First-principles data

[r²SCAN] calcium nickel phosphide CaNi2P2 [I4/mmm, #139]: hyperbolic bandwidth = 0.00 eV, metric chroma (C*) = 5, lightness in CIE L*a*b* colour space = 70, CIE a* = 4, CIELAB b* = -2, plasma energy (minimum over polarisation directions) = 4.36 eV
[r²SCAN] Cs3LaI4Br2 [P-4]: clamped-ion dielectric permittivity ε(∞) = 3.26